According to DFT-r2SCAN, Be substituting for Si in chalcopyrite ZnSiAs2 (I-42d) (1 in 8) has a substitution energy of 1.09 eV.
According to vdW-DF-cx, W_Mo (next to 2 Mo and 6 V) in Mo4V3 (R-3) (1 of 16 replaced) (remark: doubtful: it includes the strain energy of another functional's geometry) has a substitution energy of 0.06 eV.
According to MACE-MPA-0+D3(BJ) (machine-learned potential), Bi_Sn in 2H-tin(IV) sulfide (1 of 9 replaced) has a substitution energy of 1.09 eV.
According to SevenNet-l3i5 (machine-learned potential), Pd_Au in Ag2Au (Immm) (1 of 9 replaced) has a substitution energy of -0.14 eV.
According to PET-OMat-S (machine-learned potential), Hg substituting for Zn (site 2 of 5) in Cd2Zn5Te7 (P1) (1 in 10) has a substitution energy of 0.69 eV.
According to MACE-MPA-0 (machine-learned potential), Ni substituting for Pd in Co3PdN (Pm-3m) (1 in 8) has a substitution energy of 0.37 eV.
According to DFT-PBEsol, V substituting for Sn (next to 2 S and 4 Te) in TiSn3S4Te4 (C2) (1 in 6) has a substitution energy of -1.10 eV.
According to DFT-PBEsol, Zn_Mg in InMgCa (I4/mmm) (1 of 10 replaced) has a substitution energy of 0.03 eV.
According to PET-OMat-S (machine-learned potential), Ni_Co in Al2Ag2Co (R3m) (1 of 7 replaced) has a substitution energy of -0.50 eV.
According to TM, Hg substituting for In in Mg2InPN4 (Pmn21) (1 in 8) (remark: doubtful: it includes the strain energy of another functional's geometry) has a substitution energy of 3.05 eV.
At the SevenNet-0 (machine-learned potential) level, Li_Mg (site 3 of 3) in AlPt3Mg2 (Cmmm) (1 of 12 replaced) shows a substitution energy of 0.39 eV.
According to DFT-HSE06, Co substituting for Ni in Rb3NiO2 (P42/mnm) (1 in 4) has a substitution energy of -0.32 eV.
According to DFT-r2SCAN, N_O (site 2 of 3) in InAgSe2O8 (C2/m) (1 of 32 replaced) has a substitution energy of 4.37 eV.
At the rVV10 level, I_Te (site 3 of 4) in Mo3TaS4Te4 (Pm) (1 of 8 replaced) shows a substitution energy of -0.54 eV.
At the optB88-vdW level, Cd_Ag in AgAu2Pd5 (Pbam) (1 of 4 replaced) (remark: doubtful: it includes the strain energy of another functional's geometry) shows a substitution energy of -0.93 eV.
According to DFT-PBEsol, Pb_Al in Al2Ta3C (P4_132) (1 of 8 replaced) (remark: doubtful) has a substitution energy of 2.30 eV.
At the SevenNet-l3i5 (machine-learned potential) level, Hf_Ca (site 2 of 3) in AuCa5Si2 (Fmmm) (1 of 20 replaced) shows a substitution energy of 0.57 eV.
According to SG4, Nb_Hf (site 1 of 3) in Zn4RuHf5 (P4/mmm) (1 of 20 replaced) (remark: doubtful) has a substitution energy of 0.59 eV.
According to SCAN+rVV10, Re_Si in ThSi2-type yttrium disilicide (1 of 20 replaced) (remark: doubtful: it includes the strain energy of another functional's geometry) has a substitution energy of -0.35 eV.
According to HSE06+D3(BJ), Cl substituting for Se (site 2 of 5) in TaSn4Se10 (P-3m1) (1 in 30) has a substitution energy of -0.34 eV.
According to r2SCAN+rVV10, Al_Cd in ordered Cd0.25Hg0.25Zn0.5S (Pm) (1 of 4 replaced) (remark: doubtful: it includes the strain energy of another functional's geometry) has a substitution energy of -0.23 eV.
According to optB88-vdW, Au substituting for Cu in Ti3Ru2Cu (P4/mmm) (1 in 4) (remark: doubtful: it includes the strain energy of another functional's geometry) has a substitution energy of -0.53 eV.
At the DFT-r2SCAN level, Cr_Mn in θ-manganese mononitride (I4/mmm) (1 of 16 replaced) shows a substitution energy of -0.31 eV.
At the DFT-HSE06 level, Si substituting for Al (site 1 of 2) in Ga2AlAs3 (R3) (1 in 8) (remark: doubtful) shows a substitution energy of 2.28 eV.
At the vdW-DF3-opt2 level, S_P (next to 4 In) in ordered In0.4Al0.6P (I-4m2) (1 of 25 replaced) shows a substitution energy of 0.07 eV.
According to DFT (LDA), P_Se (site 1 of 2) in Zn3Se2Te (P3m1) (1 of 8 replaced) (remark: doubtful: it includes the strain energy of another functional's geometry) has a substitution energy of 1.43 eV.
According to r2SCAN-L, In_Al (site 1 of 3) in Al3ZnCu4 (Pmma) (1 of 12 replaced) (remark: doubtful: it includes the strain energy of another functional's geometry) has a substitution energy of 0.95 eV.
At the DFT-r2SCAN level, Ta_Ba in RuLaBa2O6 (R-3) (1 of 6 replaced) shows a substitution energy of 1.57 eV.
At the r2SCAN+SOC level, Al_Sn in SnIrZr (P-62c) (1 of 12 replaced) (remark: doubtful: it includes the strain energy of another functional's geometry) shows a substitution energy of -0.55 eV.
At the PET-OMat-S (machine-learned potential) level, Bi_Se in zinc gallium selenide (P-42m) (1 of 16 replaced) shows a substitution energy of 2.06 eV.
According to DFT-r2SCAN, Br_S (site 2 of 3) in wurtzite-stannite copper cadmium germanium sulfide (Pmn2_1) (1 of 16 replaced) has a substitution energy of 1.08 eV.
According to DFT-r2SCAN, Sn_Al (next to 11 Al and 1 Ni) in Al8Ni (I4/mmm) (1 of 24 replaced) (remark: doubtful) has a substitution energy of 1.08 eV.